Simulation summary

| crystal | space group | system | theory | remark | result |
|---|---|---|---|---|---|
| tetragonal Ni₆SbTe₂ | I4mm, tetragonal | - | DFT-LDA | - | electronic density of states near the Fermi level (within about 0.2 eV) 0.671 states/eV per atom |
| RbHgSe | Cmcm | - | GGA-PBEsol | - | electronic density of states near the Fermi level (within about 0.2 eV) 1.134 states/eV per atom |
| orthorhombic CoPt₂Si₆ | Immm, orthorhombic | - | GGA-PBE | - | electronic density of states near the Fermi level (within about 0.2 eV) 0.180 states/eV per atom |
| orthorhombic PtNiGe₂ | Pmn2₁, orthorhombic | -1% biaxial strain in the (001) plane | WC | - | electronic density of states near the Fermi level (within about 0.2 eV) 0.345 states/eV per atom; strain-induced change in total energy 2.481 meV/atom; half-trace of the in-plane stress tensor (compression negative) -2.431 GPa |
| trigonal ZnSiSb₂ | P3m1, trigonal | - | LAK | - | electronic density of states near the Fermi level (within about 0.2 eV) 0.240 states/eV per atom; average electron speed at the Fermi level 3.754 10⁵ m/s |
| monoclinic GaInAs₂ | C2/m, monoclinic | - | r2SCAN meta-GGA | - | electronic density of states near the Fermi level (within about 0.2 eV) 0.553 states/eV per atom; average electron speed at the Fermi level 7.211 10⁵ m/s |
| trigonal Sr₂HfSnTe₆ | P-3m1, trigonal | at 3 GPa | optB86b-vdW | - | electronic density of states near the Fermi level (within about 0.2 eV) 0.490 states/eV per atom |
| rhombohedral AgFeO₂ | R-3m, rhombohedral | +1.5% uniaxial strain along [1-100] | WC | - | electronic density of states near the Fermi level (within about 0.2 eV) 0.791 states/eV per atom; average electron speed at the Fermi level 1.220 10⁵ m/s; degree of spin polarisation around EF -90.94 %; maximum spin magnetic moment on a single atom 0.989 μ_B |
| rhombohedral HgPbO₃ | R32, rhombohedral | +2% biaxial strain in the (0001) plane, other dimensions held | r2SCAN meta-GGA | doubtful | electronic density of states near the Fermi level (within about 0.2 eV) 0.096 states/eV per atom |
| orthorhombic TiMoSi₄ | F222, orthorhombic | +4.5% uniaxial strain along [001] | GGA-PBE | - | electronic density of states near the Fermi level (within about 0.2 eV) 0.387 states/eV per atom; strain-induced change in total energy 23.87 meV/atom; uniaxial stress σ (positive in tension) 11.68 GPa |
| tetragonal SnGe | I-4m2, tetragonal | +2.4% uniaxial strain along [110] | GGA-PBE | - | electronic density of states near the Fermi level (within about 0.2 eV) 0.472 states/eV per atom; average electron speed at the Fermi level 12.01 10⁵ m/s; uniaxial stress σ (positive in tension) 2.299 GPa |
| Ni2GeSi | Pmc21 | +2.4% biaxial strain in the (001) plane, other dimensions held | DFT-LDA | - | electronic density of states near the Fermi level (within about 0.2 eV) 0.314 states/eV per atom |
| tetragonal CaNbO₂S | P4/mmm, tetragonal | - | PW91 | - | electronic density of states near the Fermi level (within about 0.2 eV) 0.271 states/eV per atom |
| tetragonal Fe₆PtGa | P4/mmm, tetragonal | - | GGA-PBE | - | electronic density of states near the Fermi level (within about 0.2 eV) 0.868 states/eV per atom; degree of spin polarisation around EF -42.35 %; maximum spin magnetic moment on a single atom 2.561 μ_B |
| Sr2N | R-3m | - | r2SCAN+D3(BJ) | - | electronic density of states near the Fermi level (within about 0.2 eV) 0.291 states/eV per atom; average electron speed at the Fermi level 5.114 10⁵ m/s |
| B2 MgTl | - | +1.5% biaxial strain in the (001) plane, other dimensions held | AM05+SOC | - | electronic density of states near the Fermi level (within about 0.2 eV) 0.384 states/eV per atom; average electron speed at the Fermi level 11.95 10⁵ m/s |
| tetragonal NaYAsBr | P4/mmm, tetragonal | - | GGA-PBEsol | doubtful | electronic density of states near the Fermi level (within about 0.2 eV) 0.032 states/eV per atom |
| rutile-type WO₂ | - | - | r2SCAN meta-GGA | - | electronic density of states near the Fermi level (within about 0.2 eV) 0.233 states/eV per atom |
| MgGaCH | P4/mmm | on the lattice of MgAlCH | GGA-PBE | - | electronic density of states near the Fermi level (within about 0.2 eV) 0.117 states/eV per atom |
| hexagonal Au₂AgGe | P-6m2, hexagonal | - | GGA-PBEsol | doubtful | electronic density of states near the Fermi level (within about 0.2 eV) 0.443 states/eV per atom |
| Ni2PAs | P-6m2 | +3% biaxial strain in the (0001) plane, other dimensions held | BLYP | - | electronic density of states near the Fermi level (within about 0.2 eV) 0.680 states/eV per atom; strain-induced change in total energy 19.39 meV/atom; half-trace of the in-plane stress tensor (compression negative) 7.017 GPa |
| cubic NiPt₂ | Fm-3m, cubic | - | GGA-PBE | - | electronic density of states near the Fermi level (within about 0.2 eV) 1.325 states/eV per atom; average electron speed at the Fermi level 2.214 10⁵ m/s; degree of spin polarisation around EF -42.73 %; maximum spin magnetic moment on a single atom 0.850 μ_B |
| rhombohedral Nb₅C₂Ge₂Sn | R3m, rhombohedral | - | rSCAN | - | electronic density of states near the Fermi level (within about 0.2 eV) 0.727 states/eV per atom |
| BaNi2P2 | I4/mmm | +1% biaxial strain in the (001) plane | GGA-PBEsol | - | electronic density of states near the Fermi level (within about 0.2 eV) 0.724 states/eV per atom; strain-induced change in total energy 1.155 meV/atom; half-trace of the in-plane stress tensor (compression negative) 1.042 GPa |